DFT results

Q: What does DFT (PBEsol) give for YSc$_{2}$InN$_{4}$ (space group C2/m)?
A: The minimum interatomic distance is 2.235 angstrom.

Q: What does DFT (PBE) give for ordered Ga$_{0.4}$Al$_{0.6}$ (space group C2/m)?
A: The minimum interatomic distance is 2.850 angstrom.

Q: What does DFT (PBEsol) give for ordered Mg$_{0.5}$Zn$_{0.5}$O (space group Cm)?
A: The minimum interatomic distance is 1.962 angstrom.

Q: What does DFT (PBE) give for Cu$_{2}$Zn (space group C2/m)?
A: The minimum interatomic distance is 2.585 angstrom.

Task: estimate the DFT (PBE) result for Ni3Sn4 (space group C2/m).
Answer: minimum interatomic distance 2.555 angstrom

Q: What does DFT-LDA give for m-HfO$_{2}$?
A: The minimum interatomic distance is 2.030 angstrom.

Task: estimate the DFT (PBE) result for wolframite-type InVO$_{4}$ (space group P2/c).
Answer: minimum interatomic distance 1.750 angstrom

Q: What does DFT-LDA give for TiMoSi2 (space group P21/m)?
A: The minimum interatomic distance is 2.472 angstrom.

Q: What does DFT (PBE) give for ordered Mg$_{0.4}$Zn$_{0.6}$O (space group C2/m)?
A: The minimum interatomic distance is 2.116 angstrom.

Task: estimate the DFT (PBE) result for FePtGeSi (space group P2$_{1}$) (remark: doubtful).
Answer: minimum interatomic distance 2.318 angstrom

Task: estimate the r2SCAN meta-GGA result for ordered In$_{0.8}$Al$_{0.2}$Sb (space group Cm).
Answer: minimum interatomic distance 2.678 angstrom

Task: estimate the DFT (PBEsol) result for Co2GeS2Se (space group P21).
Answer: minimum interatomic distance 2.169 angstrom

Task: estimate the DFT (PBEsol) result for Fe2GeS2Se (space group Pc).
Answer: minimum interatomic distance 2.129 angstrom

Task: estimate the DFT (PBE) result for ordered Ga$_{0.75}$Al$_{0.25}$P$_{0.5}$As$_{0.5}$ (space group Cm).
Answer: minimum interatomic distance 2.386 angstrom

Q: What does DFT (PBEsol) give for ordered YSc$_{0.5}$Ga$_{0.5}$N$_{2}$ (space group Cm)?
A: The minimum interatomic distance is 2.061 angstrom.

Q: What does DFT-LDA give for beta-TaNO (space group P2$_{1}$/c)?
A: The minimum interatomic distance is 1.998 angstrom.

Q: What does DFT (PBEsol) give for Ba$_{2}$LaSbO$_{6}$ (space group C2/m)?
A: The minimum interatomic distance is 2.011 angstrom.

Q: What does r2SCAN meta-GGA give for NaSb (space group P2$_{1}$/c)?
A: The minimum interatomic distance is 2.858 angstrom.

Q: What does DFT (PBEsol) give for Si$_{2}$C$_{3}$ (space group C2/m)?
A: The minimum interatomic distance is 1.601 angstrom.

Q: What does DFT (PBE) give for ZnSnO$_{3}$ (space group C2/m)?
A: The minimum interatomic distance is 1.935 angstrom.

Task: estimate the DFT (PBE) result for AlB$_{2}$N$_{3}$ (space group Cm).
Answer: minimum interatomic distance 1.479 angstrom

Q: What does DFT (PBEsol) give for ordered Hf$_{0.5}$Zr$_{0.5}$O$_{2}$ (space group P2$_{1}$)?
A: The minimum interatomic distance is 2.033 angstrom.

Task: estimate the DFT (PBEsol) result for the (110) face of ordered Sn$_{0.5}$Si$_{0.5}$O$_{2}$ (space group C222$_{1}$) (thickness t = 5.1 Å) (remark: doubtful).
Answer: minimum interatomic distance 1.613 angstrom

Q: What does DFT (PBE) give for NiBi$_{2}$ (space group C2/m)?
A: The minimum interatomic distance is 2.625 angstrom.

Q: What does DFT (PBEsol) give for Rb$_{2}$CaHfSe$_{4}$ (space group C2/m)?
A: The minimum interatomic distance is 2.656 angstrom.

Q: What does DFT (PBE) give for Hf5ZrN6 (space group C2/m)?
A: The minimum interatomic distance is 2.240 angstrom.

Q: What does DFT (PBEsol) give for the (001) surface of KO4Br (space group I41/a) (9.8 Å film) (remark: doubtful)?
A: The minimum interatomic distance is 1.651 angstrom.

Q: What does DFT (PBEsol) give for Mn2V2O7 (space group C2/m)?
A: The minimum interatomic distance is 1.732 angstrom.

Task: estimate the DFT (PBEsol) result for ordered Ge$_{0.5}$Si$_{0.5}$O$_{2}$ (space group Pc).
Answer: minimum interatomic distance 1.624 angstrom

Task: estimate the DFT (PBEsol) result for TiNbGe$_{2}$Si$_{2}$ (space group C2).
Answer: minimum interatomic distance 2.564 angstrom

Task: estimate the DFT (PBEsol) result for TaP$_{4}$ (space group C2/c).
Answer: minimum interatomic distance 2.200 angstrom

Q: What does DFT-LDA give for ordered Sb$_{2}$S$_{1.5}$Te$_{1.5}$ (space group C2/m)?
A: The minimum interatomic distance is 2.640 angstrom.